Simulation summary

Compound & Space group & Case & Method & Remark & Result \\
\hline
Mo$_{2}$Zn & P$\bar{3}$m1 & (10$\bar{1}$0) slab, thickness t = 19.1 Å & MS1 & - & electronic DOS in a window of about ±0.2 eV centered on the Fermi energy 0.596 states/eV per atom \\
V2MoNi & P4/mmm & - & r2SCAN & - & lattice parameter a 4.112 Å; lattice constant c 3.101 Å; crystallographic density D$_{x}$ 8.125 g/cm³; average nearest-neighbour interatomic distance 2.575 Å; mean bond length at the Mo site for 14-fold coordination 2.745 Å \\
WPd$_{12}$ & Im$\bar{3}$ & (001) slab, thickness t = 7.3 Å & r2SCAN & - & computed energy band gap 0.00 eV \\
rhombohedral BiAlO$_{3}$ & R3c & substitutional tellurium on the aluminum site, 1 out of 8 & AM05 & doubtful & computed widest DOS gap near the Fermi level E$_{F}$ 0.950 eV \\
InAlPSb & P3m1 & neutral indium vacancy, supercell size: 36 atoms, reference: pure elements & r2SCAN & - & ΔE$_{f}$ 1.02 eV \\
IrNi3Pd2 & Amm2 & - & r2SCAN & - & mean atomic volume 13.0 Å³ per atom \\
ScNi2Al & Fm-3m & - & PBEsol & - & electronic DOS in a window of about ±0.2 eV centered on the Fermi energy 0.575 states/eV per atom; mean Fermi velocity ⟨v$_{F}$⟩ 4.953 10⁵ m/s \\
Ag$_{2}$In$_{3}$ & C2/m & (100) slab, thickness t = 9.0 Å & rev-vdW-DF2 & doubtful & electronic DOS in a window of about ±0.2 eV centered on the Fermi energy 0.380 states/eV per atom \\
VPt$_{2}$Pd$_{6}$ & Fmmm & substitutional copper on the platinum site, 1 out of 6 & HSE06 & - & electronic DOS in a window of about ±0.4 eV centered on the Fermi energy 0.604 states/eV per atom \\
CdI2-type hafnium disulphide & - & sheet, 1-layer & MS2 & - & ionization energy 6.67 eV \\
Hf$_{2}$ZrTi$_{5}$N$_{8}$ & R3m & substitutional tungsten on the titanium site (site 5 of 5), 20% W-doped & r2SCAN & - & electronic DOS in a window of about ±0.4 eV centered on the Fermi energy 0.398 states/eV per atom \\
Cs$_{2}$AgAuCl$_{2}$Br$_{4}$ & I4/mmm & (100) slab, thickness t = 7.5 Å & HSEsol & - & conduction band minimum below the vacuum level 4.85 eV \\
In$_{2}$Ga$_{2}$S$_{3}$Se & - & sheet & PBEsol & - & electron band mass 0.21 m₀ \\
InGaSe$_{2}$ & Imm2 & sheet, 1-layer & rev-vdW-DF2 & - & formation energy from the elements -0.45 eV atom⁻¹ \\
ZrMo4 & I4/m & (100) surface, 10.7 Å film & MACE-MPA-0 (machine-learned potential) & - & surface energy 2.47 J/m2 \\
Sc5NiAg4 & P4/mmm & (110) surface, 9.3 Å film & SOGGA & - & electronic DOS in a window of about ±0.2 eV centered on the Fermi energy 0.994 states/eV per atom \\